{"compound": "N-doped Σ13 (510)[001] symmetric tilt grain boundary of bcc W", "system": "areal solute density 1.3 atoms/nm²", "method": "RPBE", "remark": "the same calculation in r2SCAN missed its lab check", "E_seg at the most stable site (reference: most stable site in bulk W, negative = bound) [eV]": -2.51}
{"compound": "4H-silicon carbide", "system": "Si_i, 4H polytype, charge +1, spin 1/2, about C1 symmetry, nucleus: Si with 3 C at 1.84 to 1.86 Å and 6 Si at 2.31 to 2.36 Å, part of the defect, 2.36 Å from the atom with the most spin", "method": "r2SCAN on HSE06 geometries", "remark": "this charge is never the stable one; probably depends on the cell's size; sensitive to the k-mesh; the isotropic part lacks core polarization", "²⁹Si Fermi contact term [MHz]": -18.5, "axial spin-dipolar term b of the ²⁹Si A-tensor (A∥ = a_iso + 2b) [MHz]": -2.95}
{"compound": "the reaction H2O* + O* → 2 OH* on Rh(100)", "method": "harmonic transition-state theory on rev-vdW-DF2", "remark": "this method missed its lab check on barriers; a lower minimum than the products' lies just after the saddle; the saddle is mainly another motion than the bond's breaking", "common logarithm of the rate constant of the back reaction in s⁻¹ per site, at 300 °C and unit coverages": 10.1}
{"compound": "amorphous InGaZnO_x (In/Ga/Zn molar ratio 2/3/1)", "system": "Ga atom (bonded to 4 O; 2.84 Å from the defect) at an O vacancy (charge 0; the missing O was bonded to 2 In and 1 Ga; nearest metals Ga at 1.5 Å, In at 1.7 Å, In at 2.5 Å, Ga at 2.8 Å and Zn at 3.1 Å)", "method": "HSE06 on r2SCAN geometries", "remark": "such values missed their lab check; a learned potential made the glass", "⁷¹Ga quadrupole coupling constant (C_Q) [MHz]": -5.2}
{"compound": "SiO2(101) (α-cristobalite, 4.9 single silanols/nm²)", "system": "band of the rock of CH3 bonded to N (mixed with the antisymmetric N-C stretch of CH3 bonded to N; the 3rd highest in wavenumber of 3 such; 2 modes per cell) at the reacting site after the step Hf-O-H* + Hf(NMe2)4 → Hf-O-Hf(NMe2)3* + HNMe2 (earlier: HfCl4 binds at O-H and loses Cl as HCl, then H2O replaces the grafted group's Cl with OH, releasing HCl (three times)), 1.6 nm² supercell", "method": "r2SCAN+rVV10", "remark": "not checked against measurements; the product may have lower forms", "surface-normal component of the infrared intensity per cell [km/mol]": 8.4}
{"compound": "an O vacancy near the interface of SiO2 on Si(001) (model 3)", "system": "2.0 Å into the amorphous SiO2 from interface 1, total charge 0, reaction: Si-Si + H2O → Si-OH + H-Si", "method": "r2SCAN meta-GGA", "remark": "one path at one site in one model; only H's modes are counted, with one too many at the saddle; not checked against measurements", "ΔE_ZPE‡ (forward, H) [eV]": -0.125, "zero-point energy correction to the forward activation energy, with deuterium [eV]": -0.089, "zero-point correction to the reverse barrier with hydrogen [eV]": -0.027, "ZPVE correction to the reverse reaction barrier with D [eV]": -0.019, "zero-point energy of the products minus that of the reactants, with hydrogen [eV]": -0.099, "ZPE correction to the reaction energy (D) [eV]": -0.070}
{"compound": "non-crystalline SiOₓ of composition x = 1.5 (Si44O66 cell)", "system": "reaction Si-O + H2 → Si-H + H-O of one molecule with one Si-O bond, at one 1.65 Å bond picked for a low product, with the attacked Si bonded to 2 O and 2 Si, and the leaving O to 2 Si at an angle of 153° to the bond", "method": "rev-vdW-DF2 on r2SCAN+rVV10 geometries", "remark": "the same calculation in r2SCAN+rVV10 missed its lab check on reaction energies; the glass is a bond-switching model", "reaction energy ΔE referenced to the isolated molecule and the bare glass, negative if favorable [eV]": 0.62}
{"compound": "bond-breaking attack by aqueous HF, with H3O⁺ present, on the Y–O bond of the Y-silicate model cluster Y(OH)2(H2O)–OSi(OH)3", "system": "extra explicit H2O: 3, etchant: 1 M and pre-associated, path: alternative to the lowest found, first step: metal binds the incoming group", "method": "r2SCAN-D4/SMD//B3LYP-D4", "remark": "this method missed its lab check; the metal has fewer neighbors than in many solids, so may react far more easily than its film; the metal may hold too few waters; ωB97M-V's barriers on metals are below measured ones; forms with a further bridge, which can be much lower, were left out", "Δ‡G at 25 °C (greatest increase from the reactants or any preceding local minimum) [kJ mol⁻¹]": 43.0}
{"compound": "monoclinic hafnium dioxide", "space_group": "P2_1/c", "system": "Zr_Hf-N_O complex, charge 0, spin 1/2, on the O site with 3 Hf at a mean 2.08 Å, about C1 symmetry, nucleus: O with 3 Hf at 2.14 to 2.26 Å and 1 Zr at 2.25 Å, 2.97 Å from the atom with the most spin", "method": "HSE06 hybrid DFT", "remark": "this charge is never the stable one", "isotropic hyperfine interaction with the oxygen-17 nucleus [MHz]": -4.81, "¹⁷O dipolar hyperfine coupling T (A∥ = a_iso + 2T) [MHz]": -2.45, "nuclear quadrupole coupling constant of ¹⁷O [MHz]": -0.59, "asymmetry parameter η": 0.43, "net spin within the atom's Voronoi cell [electrons]": 0.015, "spin-up minus spin-down s occupation in the atom's PAW sphere [electrons]": 0.001}
{"compound": "S diffusion along the coincidence interface of Ir(111) with bcc Ta(110)", "system": "matched at 6:5 surface cells, rotated by 19.5°, Ta strained by 0.8% and -1.3%", "method": "r2SCAN meta-GGA", "remark": "this method missed its lab check; an idealized interface; metastable, as the host can rebuild around the defect; may depend on the cell's width; the defect probably lies lower away from the interface", "activation energy in the easiest direction minus the bulk value [eV]": -2.17, "activation energy in the easiest direction minus the bulk value, plus the segregation energy [eV]": -3.76}
{"compound": "Ru(MeCp)2 adsorbed on Ru(0001) precovered with 10.1 H per nm²", "system": "1.59 nm² surface supercell", "method": "r2SCAN+rVV10//rev-vdW-DF2", "remark": "the same calculation in rev-vdW-DF2 missed its lab check on clean surfaces; the search may have missed a lower arrangement of the layer", "adsorbate binding energy (negative = attractive) [eV]": -1.45, "ΔΔE_ads vs. clean surface (positive = weaker binding) [eV]": 0.19}
{"compound": "amorphous In-Ga-Zn oxide (In:Ga:Zn = 1:3:2)", "system": "Ga atom (bonded to 4 O; 3.60 Å from the defect) at an O vacancy holding one H (charge -1; as H on metal; the missing O was bonded to 2 Ga and 1 Zn; nearest metals Ga at 1.6 Å, Zn at 1.7 Å, Ga at 1.9 Å, Ga at 2.9 Å and Zn at 3.4 Å)", "method": "r2SCAN meta-GGA", "remark": "such values missed their lab check; a learned potential made the glass; it may ionize in a larger cell; metals trap two of the electrons, and in HSE06 such forms are almost never as stable as charge +1", "⁷¹Ga quadrupole coupling constant (C_Q) [MHz]": 18.8, "electric field gradient asymmetry parameter": 0.53}
{"compound": "amorphous InGaZnO_x (In/Ga/Zn molar ratio 2/1/1)", "system": "O atom (neighbours In at 2.09 Å (which has 5 O), In at 2.13 Å (4 O), In at 2.29 Å (6 O), In at 2.30 Å (6 O); 2.55 Å from the defect) at an O vacancy (charge +2; the missing O was bonded to 3 In; nearest metals In at 2.2 Å, In at 2.5 Å, Ga at 2.7 Å, Zn at 2.7 Å and Zn at 2.8 Å), broadened by 1 eV, energy scale aligned to the experimental peak of ZnO", "method": "LAK with a full core hole on r2SCAN geometries", "remark": "not checked against measurements; a learned potential made the glass; includes a lasting rearrangement of the glass", "O K-edge σ_abs at peak 1 of 2 [Mb]": 1.04, "O K-edge absorption cross section at the 2nd of 2 peaks [Mb]": 0.71}
{"compound": "O at the Σ3 (111)[1-10] symmetric tilt grain boundary (coherent twin) in fcc Ir", "system": "1.3 solute atoms per nm²", "method": "DFT (PBEsol)", "remark": "the same calculation in r2SCAN missed its lab check", "E_seg at the most stable site (reference: most stable site in bulk Ir, negative = bound) [eV]": -0.16}
{"compound": "Cl elimination from Mo((CH3)3CN)2Cl2* to Mo((CH3)3CN)2Cl* + Cl* on the H-covered (11.4 per nm²) (110) face of molybdenum", "system": "1.75 nm² surface supercell", "method": "r2SCAN+rVV10//rev-vdW-DF2", "remark": "the same calculation in rev-vdW-DF2 missed its lab check on clean surfaces' barriers; the barrier may be too high, as the path starts above the reactants' lowest state; the clean surface's value is doubtful", "ΔE_TS relative to the clean surface (gas-phase reference for both) [eV]": 1.92}
{"compound": "wurtzite AlN", "space_group": "P63mc", "system": "Ti on Al's site next to Zr on Al's site, charge -1, spin 1/2, about Cs symmetry, nucleus: Al with 4 N at 1.84 to 1.90 Å, 3.27 Å from the atom with the most spin, mean of 2 alike", "method": "PBEsol on HSE06 geometries", "remark": "the ground state is unsure", "²⁷Al C_Q [MHz]": -2.70, "net spin within the atom's Voronoi cell [electrons]": 0.004}
{"compound": "bare Si(111), with adatoms and rest atoms (2×2)", "system": "C atom (in CH3; bonded to 3 H, and to Si of the surface; one of 2 alike) of reacted InMe3 (split into CH3In (on Si) and 2 × CH3 (on Si)), 0.65 nm⁻² coverage", "method": "PBEsol ΔSCF on r2SCAN+rVV10 geometries", "remark": "not checked against measurements; the real surface's full reconstruction is left out; other products may be lower", "C 1s BE shift relative to C coordinated to 3 H and one In in trimethylindium (TMI) vapor [eV]": -0.78}
{"compound": "a-GaZnO (Ga:Zn = 1:1)", "system": "O atom (neighbours Ga at 1.91 Å (which has 4 O), Ga at 1.94 Å (4 O), Zn at 2.03 Å (4 O), Zn at 2.19 Å (3 O); 3.31 Å from the defect) at an O vacancy holding one H (charge 0; as H on metal; the missing O was bonded to 1 Ga and 3 Zn; nearest metals Zn at 1.7 Å, Zn at 2.0 Å, Ga at 2.2 Å, Zn at 2.7 Å and Zn at 3.0 Å)", "method": "LAK on r2SCAN geometries", "remark": "a learned potential made the glass; it may ionize in a larger cell; this form is never the stable one in HSE06", "s-like net spin within the atom's PAW radius [electrons]": 0.006, "on-site p spin magnetisation within the PAW radius [electrons]": 0.037}
{"compound": "GaN (gallium(III) nitride)", "system": "Mn_Ga-In_Ga complex, charge +1, spin 3/2, about C1 symmetry, nucleus: Mn with 4 N at 1.86 to 1.93 Å, part of the defect and with the most spin", "method": "HSE06 hybrid DFT", "net spin within the atom's Voronoi cell [electrons]": 3.093, "spin-up minus spin-down s occupation in the atom's PAW sphere [electrons]": 0.022, "spin-up minus spin-down p occupation in the atom's PAW sphere [electrons]": 0.028, "d contribution to the site's PAW-sphere spin magnetisation [electrons]": 2.992}
{"compound": "ZnSe (zinc(II) selenide)", "system": "Se_Zn, μ_tot(q = +2) = 0 μB, μ_tot(q = +1) = 1 μB", "method": "HSE06 hybrid DFT", "mass-weighted atomic displacement between the relaxed +2 and +1 charge states [amu^½ Å]": 5.30, "max. atomic displacement, +2/+1 [Å]": 0.51}
{"compound": "β-gallia", "space_group": "C2/m", "system": "V_O-Be_Ga complex, mean bond lengths 2.00 Å to the 6 O neighbours of the Ga site and 1.87 Å to the 3 Ga neighbours of the O site, net magnetization 1 μB at charge 0 and 0 μB at charge -1, metastable configuration of charge 0", "method": "HISS", "remark": "one charge is never the lowest (negative U); such values missed their lab check", "ΔE_rel at q = 0, initial geometry q = -1 [eV]": 1.44, "Huang–Rhys S of the final charge state 0 after a vertical transition at the geometry of charge state -1": 45, "effective harmonic phonon energy of the q = 0 potential energy curve in the 0/-1 configuration coordinate diagram [meV]": 28, "ΔE_rel at q = -1, initial geometry q = 0 [eV]": 1.60, "Huang–Rhys S of the final charge state -1 after a vertical transition at the geometry of charge state 0": 41, "effective harmonic phonon energy of the q = -1 potential energy curve in the 0/-1 configuration coordinate diagram [meV]": 35}
{"compound": "an O vacancy with added H near the interface of amorphous La2O3 on amorphous SiO2", "system": "1.6 Å into the amorphous SiO2 from interface 1", "method": "HISS", "remark": "one site in one model; a nearby site is lower; a lower state of another sort isn't counted; the passivant doesn't stay bonded at the defect; its depth differs with its charge; not checked against measurements", "hydrogen binding energy (positive when bound, relative to the free atom) for a charge-conserving reaction at q = +1 [eV]": 5.07}
{"compound": "TiO2(001) (anatase, hydroxylated, terminal OH at 4.7 nm⁻²)", "system": "O atom (bonded to H and C, and to Ti of the surface) of intact adsorbed BuOH, 0.78 nm⁻² coverage", "method": "HSE06 ΔSCF on r2SCAN+rVV10 geometries", "remark": "the real surface's full reconstruction is left out", "BE(O 1s) relative to E_vac of the surface prior to adsorption (single-line experimental calibration) [eV]": 539.14, "O 1s relative binding energy (substrate line set to zero) [eV]": 3.38}
{"compound": "Mo-site vacancy on the Si-terminated (101) surface of C11b MoSi2", "system": "lowest-energy termination, no surface reconstruction", "method": "RPBE + transition-state theory with r2SCAN vibrations", "remark": "the same calculation in r2SCAN missed its lab check on pure metals' adatoms; its lowest form is Si vacancy plus Si on Mo's site; a lower path may exist; may depend on the cell's size; may not be converged with the cell's size; uses lower magnetic states in which it wasn't relaxed; this ideal face wouldn't be stable in equilibrium", "base-10 logarithm of the defect diffusion coefficient (cm²/s) parallel to [010] at 300 °C": -22.4, "log10 of the surface diffusion coefficient for mass transport times layer thickness, δD_s in cm³/s, at 100 °C along [010] for the stoichiometric crystal": -48.9, "log10 of the surface diffusion coefficient for mass transport times layer thickness, δD_s in cm³/s, at 300 °C along [010] for the stoichiometric crystal": -34.8, "log10 of the surface diffusion coefficient for mass transport times layer thickness, δD_s in cm³/s, at 400 °C along [010] for the stoichiometric crystal": -30.8}
{"compound": "Al(N(CH3)2)Cl(ad) dissociation to Al(N(CH3)2)(ad) + Cl(ad) over RuAl(110) (Al/Ru termination)", "method": "optB88-vdW//rev-vdW-DF2", "remark": "this method puts whole depositions too far uphill", "energy change of the surface reaction, each species adsorbed on its own [eV]": 0.31}
{"compound": "P21/c monoclinic phase of Hf0.5Zr0.5O2 with Sr dopants on 6.25% of cation sites and Nb co-dopants on 12.5%", "system": "unstressed, disorder represented by a single Hf13Zr13Nb4Sr2O64 quasirandom cell", "method": "DFT (PBEsol)", "remark": "not checked against measurements", "average high-frequency dielectric constant ε_∞": 5.29}
{"compound": "InAlP2:Mg (P-4m2, [Mg] = 6.8×10²⁰ cm⁻³, 6.25% of Al sites)", "system": "periodically doped ordered alloy, neutral impurities, r2SCAN cell parameters from before doping, excluding SOC", "method": "TASK on r2SCAN geometries", "remark": "not checked against measurements", "E_c(0.21 of Γ→Z) − E_CBM in the undoped host [eV]": 0.108, "change on doping of the conduction-band valley energy at 0.21 from Γ to Z relative to E_C [eV]": 0.002, "energy of the R-point conduction-band valley above the conduction-band minimum (undoped host) [eV]": 0.103, "shift on doping of the R conduction valley relative to the conduction band minimum [eV]": -0.014}
{"compound": "CH3CH* fragmentation step giving CH3* + CH* on a CoSi2(110) slab with an Co/Si mixed termination", "method": "harmonic transition-state theory on rev-vdW-DF2", "remark": "this method missed its lab check on barriers", "log10 k_fwd (s⁻¹) at 200 °C": -8.0, "log10 k_fwd (s⁻¹) at 300 °C": -4.3, "log10 k_fwd (s⁻¹) at 400 °C": -1.7, "common logarithm of the rate constant of the back reaction in s⁻¹ per site, at 300 °C and unit coverages": -2.7}
{"compound": "rhombohedral Bi2Te3", "space_group": "R-3m", "system": "Ag on Bi's site", "method": "DD-RSH-CAM + a hydrogenic model with r2SCAN's band mass", "remark": "spin-orbit coupling matters here, and is left out; less sure for a partly filled d or f shell; this method missed its lab check", "(0/1-) CTL above the VBM [eV]": 0.00, "(0/1-) CTL below the CBM [eV]": 0.70, "(1-/2-) CTL above the VBM [eV]": 0.00, "(1-/2-) CTL below the CBM [eV]": 0.70}
{"compound": "hydroxylated monoclinic ZrO2(-111) surface bearing 4.5 bridging OH per nm²", "system": "reaction O-AlMe(OiPr)* + H2O → O-Al(OH)(OiPr)* + CH4 (co-reactant's ligand exchange; following O-H* + AlMe2(OiPr) → O-AlMe(OiPr)* + CH4; the grafted Al is bonded to two O of the surface), 1.33 nm² surface cell", "method": "RPBE//r2SCAN+rVV10", "remark": "not checked against measurements; includes a rearrangement of the surface", "pre-reaction adsorption energy (negative = energetically favorable) [eV]": -0.66}
{"compound": "β-Si3N4", "space_group": "P63/m", "system": "Hf on Si's site next to Mg on Si's site, charge 0, atom: Hf with 5 N at 1.87 to 2.86 Å, part of the defect", "method": "HSE06 ΔSCF on r2SCAN geometries", "remark": "such values missed their lab check, which had only other elements; the frozen core may make Hf's shifts 10 to 20% too large", "Hf 4f core-level shift with respect to Hf_Si in the 0 charge state [eV]": -0.21}
{"compound": "[GeCl2(OH)2]²⁻(aq)", "system": "seesaw geometry, singlet state", "method": "B3LYP-D4/C-PCM with no outer waters", "length of the O–H bond to the most positive H atom [Å]": 0.972, "vibrational zero-point energy [kJ mol⁻¹]": 69.0, "number of atoms coordinated to Ge": 4}